DFT results

According to r2SCAN, beryllium diffusing interstitially in Ni1 Si1 (space group #62) (cell setting with b < a < c) has a Bader charge of Be (at the transition state) of 1.55 e, a magnetic moment of Be (at the transition state) of 0 μB, a relaxation volume (at the transition state) of 11.3 Å³, a shortest Be-Ni distance (at the transition state) of 2.05 Å and a shortest Be-Si distance (at the transition state) of 2.12 Å. According to r2SCAN, an added Be atom in a-SiN:H (H content 20 at.%) (charge state +1, ground-state site in each structural model, averaged over models) (remark: the glass is a bond-switching model; an electronic state is unsure; the guest binds to a flaw of the glass in some cells) has a Bader charge of Be of 1.72 e and a net spin moment of 1 μB. According to r2SCAN, the B_Be–B_Be complex in wurtzite BeO (space group #186) (net charge 0 e) has a Bader charge of Be (mean over 2 atoms 2.7 Å from the defect's centre) of 1.72 e, a Bader charge of Be (one atom 2.8 Å from the defect's centre) of 1.72 e, a Bader charge of Be (one atom 2.9 Å from the defect's centre) of 1.72 e, a Bader charge of Be (one atom 3.0 Å from the defect's centre) of 1.72 e, a Bader charge of Be (one atom 3.3 Å from the defect's centre) of 1.72 e and a Bader charge of O (one atom 3.6 Å from the defect's centre) of -1.68 e.